We ran DFT-r2SCAN on a C_N center (site 7 of 8) in Al2GaInN4 (P3m1) (1-in-24 replacement) and found that its lattice parameter a is 3.221 Å, its unit-cell parameter c is 21.25 Å, its mean dopant–neighbour distance over the 4 closest atoms is 2.060 Å and its relative change in volume per atom is 0.395 %.